{"compound": "ordered Hg₀.₅Mg₀.₅Se", "space_group": "P3m1, no. 156", "system": "38% unlike-species pairs, P3m1 ordering", "method": "PBEsol", "energy relative to the P63mc order [meV/atom]": -4.168}
{"compound": "TiSiC₂", "space_group": "P3m1, no. 156", "system": "25% unlike-species pairs, P3m1 ordering", "method": "PET-OMat-S (machine-learned potential)", "energy relative to the P63mc order [meV/atom]": -58.23}
{"compound": "TaSSe", "space_group": "P-3m1, no. 164", "system": "10% unlike-species pairs, P-3m1 ordering", "method": "r2SCAN", "remark": "doubtful: it includes the strain energy of another functional's geometry", "energy relative to the P63mc order [meV/atom]": -1.090}
{"compound": "NbSiC₂", "space_group": "P3m1, no. 156", "system": "38% unlike-species pairs, P3m1 ordering", "method": "r2SCAN", "remark": "doubtful: it includes the strain energy of another functional's geometry", "energy relative to the P63mc order [meV/atom]": -36.25}
{"compound": "Ga₃PAs₂", "space_group": "P3m1, no. 156", "system": "17% unlike-species pairs, P3m1 ordering", "method": "r²SCAN+D3(BJ)", "remark": "doubtful: it includes the strain energy of another functional's geometry", "energy relative to the P63mc order [meV/atom]": -0.051}
{"compound": "WAsBr", "space_group": "P-6m2, no. 187", "method": "PBEsol", "remark": "doubtful: it includes the strain energy of another functional's geometry", "energy relative to the P63mc order [meV/atom]": 156.9}
{"compound": "InNbC2", "space_group": "P3m1", "system": "P3m1 order with 25% unlike pairs", "method": "PBE", "remark": "doubtful: it includes the strain energy of another functional's geometry", "energy relative to the P63mc order [meV/atom]": 57.09}
{"compound": "WSSe", "space_group": "P3m1, no. 156", "method": "GFN1-xTB (tight binding)", "energy relative to the P63mc order [meV/atom]": -0.366}
{"compound": "WSiC₂", "space_group": "P3m1, no. 156", "system": "25% unlike-species pairs, P3m1 ordering", "method": "rev-vdW-DF2", "remark": "doubtful: it includes the strain energy of another functional's geometry", "energy relative to the P63mc order [meV/atom]": -99.09}
{"compound": "Ga2AlN3", "space_group": "P3m1", "system": "P3m1 order with 33% unlike pairs", "method": "PET-MAD-S 1.6 (machine-learned potential)", "energy relative to the P63mc order [meV/atom]": 0.118}
{"compound": "Al₂GaN₃", "space_group": "P3m1, no. 156", "system": "17% unlike-species pairs, P3m1 ordering", "method": "rSCAN", "remark": "doubtful: it includes the strain energy of another functional's geometry", "energy relative to the P63mc order [meV/atom]": -0.549}
{"compound": "In₃PAs₂", "space_group": "P3m1, no. 156", "system": "33% unlike-species pairs, P3m1 ordering", "method": "PET-OMat-S (machine-learned potential)", "energy relative to the P63mc order [meV/atom]": -0.028}
{"compound": "TaGeC₂", "space_group": "P3m1, no. 156", "system": "25% unlike-species pairs, P3m1 ordering", "method": "MACE-MPA-0 (machine-learned potential)", "energy relative to the P63mc order [meV/atom]": -51.84}
{"compound": "WSeTe", "space_group": "P-3m1, no. 164", "system": "25% unlike-species pairs, P-3m1 ordering", "method": "PET-OMat-S+D3(BJ) (machine-learned potential)", "energy relative to the P63mc order [meV/atom]": 2.250}
{"compound": "Zn₂MgO₃", "space_group": "P3m1, no. 156", "system": "33% unlike-species pairs, P3m1 ordering", "method": "rigid-ion Morse (force field)", "energy relative to the P63mc order [meV/atom]": 0.006}
{"compound": "AlCrTiC", "space_group": "P-3m1, no. 164", "system": "17% unlike-species pairs, P3m1 ordering", "method": "PBE", "remark": "doubtful: it includes the strain energy of another functional's geometry", "energy relative to the P63mc order [meV/atom]": 31.81}